formula	symmetry	system	theory	workfunction [eV]	observed
NbC(0001)	P6$_{3}$/mmc	thickness t = 8.9 Å	RPBE	3.4	NbC (Fm-3m): work function 3.8 eV